Computed values

* HfZn16 in Cmcm: r2SCAN meta-GGA ρλ along the worst axis 29.5 ×10⁻¹⁶ Ω m²
* AuBa₂Si₃ in Fddd, #70: r2SCAN meta-GGA ρλ along the worst axis 253 ×10⁻¹⁶ Ω m²
* AuPtRhBa₆ in P3̄1c, #163: r2SCAN meta-GGA ρλ along the worst axis 51.2 ×10⁻¹⁶ Ω m²
* Ru₂Sr₂Ge₂N in C2/m, #12: r2SCAN meta-GGA ρλ along the worst axis 63.2 ×10⁻¹⁶ Ω m²
* CoMn₃P₂ in Pmc2₁, #26: r2SCAN meta-GGA ρλ along the worst axis 510 ×10⁻¹⁶ Ω m²
* AlPdLa₂ in R3m, #160: r2SCAN meta-GGA ρλ along the worst axis 16.4 ×10⁻¹⁶ Ω m²
* Ta2MnFe3 in R-3m: r2SCAN meta-GGA ρλ along the worst axis 12.6 ×10⁻¹⁶ Ω m², spin polarization of the current -24 %
* Pd2CuIn in P4/mmm: r2SCAN meta-GGA ρλ along the worst axis 22.3 ×10⁻¹⁶ Ω m²
* Pt₆TiSc₅ in Immm, #71: r2SCAN meta-GGA ρλ along the worst axis 13.3 ×10⁻¹⁶ Ω m²
* Na3CrZr2S6 in C2/m: r2SCAN meta-GGA ρλ along the worst axis 236 ×10⁻¹⁶ Ω m², spin polarization of the current -100 %
* Zn₈Au₅Pt in I4̄, #82: r2SCAN meta-GGA ρλ along the worst axis 13.8 ×10⁻¹⁶ Ω m²
* HfY in P6̄m2, #187: r2SCAN meta-GGA ρλ along the worst axis 14.1 ×10⁻¹⁶ Ω m²
* SnZr₂P in R3m, #160: r2SCAN meta-GGA ρλ along the worst axis 26.3 ×10⁻¹⁶ Ω m²
* InZn₅Pt₆ in Immm, #71: r2SCAN meta-GGA ρλ along the worst axis 16.6 ×10⁻¹⁶ Ω m²
* MgAg2Sb in I4/mmm: r2SCAN meta-GGA ρλ along the worst axis 19.9 ×10⁻¹⁶ Ω m²
* Pd₂ScBa in P4/mmm, #123: r2SCAN meta-GGA ρλ along the worst axis 25.0 ×10⁻¹⁶ Ω m²